r2SCAN+U gives La<sub>4</sub>CoO<sub>8</sub> (Cmmm) a magnetisation of 0.065 T.
r²SCAN gives Li<sub>3</sub>Ce<sub>2</sub>PaS<sub>6</sub> (C2/m) a magnetisation of 0.17 T and a spin polarisation at Fermi level of 83 %.
r²SCAN gives YbIrO<sub>3</sub> (Cmcm) a magnetisation of 0.21 T and a spin polarisation at Fermi level of -93 %.
r²SCAN predicts that Ce<sub>2</sub>ZrS<sub>5</sub> (Pnma) has a magnetisation of 0.13 T.
r²SCAN predicts that BaCa<sub>2</sub>Au (Cmcm) has a magnetisation of 0.010 T and a spin polarisation at Fermi level of -5 %.
r2SCAN+rVV10 gives C16H28N10NiO10 (P-1) a magnetisation of 0.041 T.
r²SCAN gives Cr<sub>3</sub>Fe (Pm-3n) a magnetisation of 0.47 T and a spin polarisation at Fermi level of 14 %.
r2SCAN+U gives FrFePO<sub>4</sub>·6H<sub>2</sub>O (Imm2) a magnetisation of 0.18 T.
r2SCAN+rVV10 predicts that Na<sub>2</sub>NpPuCl<sub>8</sub> (P2/m) has a magnetisation of 0.31 T.
r²SCAN predicts that Rb<sub>3</sub>(O<sub>2</sub>)<sub>2</sub>F (Immm) has a magnetisation of 0.14 T.
r²SCAN gives Pu<sub>5</sub>Pb<sub>3</sub> (I4/mcm) a magnetisation of 1.45 T and a spin polarisation at Fermi level of 97 %.
r2SCAN+U gives Sr4Cu6F19 (I23) a magnetisation of 0.16 T and a spin polarisation at Fermi level of -100 %.
r2SCAN+U gives YMn3(BO3)4 (R3) a magnetisation of 0.71 T.
r²SCAN predicts that FeCo<sub>3</sub>Ir<sub>4</sub> (I4/mmm) has a magnetisation of 0.001 T and a spin polarisation at Fermi level of 1 %.
r²SCAN predicts that Y<sub>2</sub>AgC (P2<sub>1</sub>/m) has a magnetisation of 0.10 T and a spin polarisation at Fermi level of 61 %.
r2SCAN+U predicts that MgWF6 (R-3) has a magnetisation of 0.22 T.